Simulation summary

r2SCAN+rVV10 gives NBrCl in P-1 a field gradient Vzz (N) of -11.4 ×10²¹ V/m², a field gradient's asymmetry (N) of 0.01, a quadrupole coupling size (N) of 5.63 MHz, a highest NQR line (N) of 4.24 MHz, a field gradient Vzz (Cl) of -26.0 ×10²¹ V/m² and a field gradient's asymmetry (Cl) of 0.45.
r2SCAN meta-GGA predicts that BaRh6SiSb3 in P-6m2 has an electrons per atom (filled shells, Ba 5p) of 5.9, a band centre from the Fermi level (filled shells, Ba 5p) of -13.39 eV, an electrons per atom (filled shells, Rh 4d) of 8.5, a band centre from the Fermi level (filled shells, Rh 4d) of -2.70 eV, an electrons per atom (filled shells, Si 3p) of 2.6 and a band centre from the Fermi level (filled shells, Si 3p) of -4.55 eV.
r2SCAN meta-GGA predicts that BST 50/50 in P4/mmm has a mean Bader basin volume (Ba) of 20.1 Å³, a mean Bader basin volume (Sr) of 15.5 Å³, a mean Bader basin volume (Ti) of 6.8 Å³ and a mean Bader basin volume (O) of 12.3 Å³.
r2SCAN + SOC gives C12H16N6O20Zn in P-1 a valence spin splitting of 0.00 meV, a valence spin splitting coefficient α of 0.00 eV Å, a conduction spin splitting of 0.00 meV and a conduction spin splitting coefficient α of 0.00 eV Å.
r2SCAN meta-GGA gives Na2GeTeS4 in I-4 an electron density of states mass of 3.9 m_e, an effective density of conduction states at 300 K of 2e+20 per cm³, a distance to the next conduction band of 0.19 eV, a hole mass of 4.0 m_e, a hole density of states mass of 6.2 m_e and an effective density of valence states at 300 K of 3.8e+20 per cm³.
r2SCAN meta-GGA predicts that ScNi4Sn6 in I-42m has an interband ε2 (3 eV) of 16 and an interband ε2 (5 eV) of 9.1.
r2SCAN meta-GGA predicts that VPt12Zn3 in P4/mmm has a states at the Fermi level of 0.82 per eV per atom.
r2SCAN meta-GGA predicts that CaAu2In in P6_3/mmc has a quadrupole coupling size (In) of 335 MHz and a highest NQR line (In) of 55.8 MHz.